Task: estimate the r²SCAN result for sulfur incorporated on the aluminum sublattice (S$_{Al}$) in RuAl in No. 221 (remark: not checked against measurements).
Answer: E$_{f}$ − E$_{f}$,min for S sites, Ru-rich limit bounded by zero native defect formation energy 0.00 eV, E$_{f}$ − E$_{f}$,min for S sites, Al-rich limit bounded by zero native defect formation energy 0.00 eV and formation energy relative to the most stable S site, at the midpoint of the chemical potential range 0.00 eV

Q: What does r²SCAN give for the sulfur interstitial (S$_{i}$) in Ag in No. 225 (remark: not checked against measurements)?
A: The site energy of S relative to its most favourable site, E$_{f}$ − E$_{f}$,min is 1.38 eV.